Computed values

GGA-PBEsol gives tetragonal CeCoSb₂ (P4/nmm) a volume of 21.8 Å³ per atom.